Simulation summary

| Formula | Symmetry | Case | Method | Remark | Valence band maximum below the vacuum level [eV] | experimental value |
|---|---|---|---|---|---|---|
| ordered Ga₀.₅Al₀.₅As (010) surface | Cm | 8.0 Å film | DFT-PBEsol | - | 5.2 | - |
| Al2NP | R3m | (11-20) surface, 7.0 Å film | vdW-DF | - | 5.3 | - |
| t-ZrO₂ (101) surface | - | 11.8 Å film | HSE06@PBE | - | 8.0 | - |
| K2TiF6 | P-3m1 | (10-10) surface, 4.9 Å film | DFT-PBEsol | - | 7.2 | - |
| HfSSe | P3m1 | 2D form, 1 layer | PBE+D3(BJ) | - | 5.7 | - |
| ordered GaTe₀.₅Se₀.₅ | P3m1 | 2D form, 2 layers | PBEsol+D3(BJ) | doubtful | 5.3 | - |
| ordered Si₀.₅Ge₀.₅C (100) surface | P4̄m2 | 4.7 Å film, hydrogen-capped | SCAN | - | 5.1 | - |
| rhombohedral LaOF (112̄0) surface | R3̄m | 6.0 Å film | WC | - | 4.4 | - |
| YN | - | (001)-cut slab, about 12 Å thick, with Lu for the outermost Y | DFT-PBE | - | 3.6 | - |
| beta-GaS | - | 2D form, 1 layer | DFT (LDA) | - | 6.4 | GaS (P63/mmc): ionisation energy = 6.5 eV |
| ordered Mg₀.₅Zn₀.₅O (112̄0) surface | R3m | 9.8 Å film | DFT-PBE | - | 5.6 | - |
| ordered Ca₀.₅Sr₀.₅O₂ (100) surface | I422 | 7.3 Å film | DFT-PBE | - | 3.6 | - |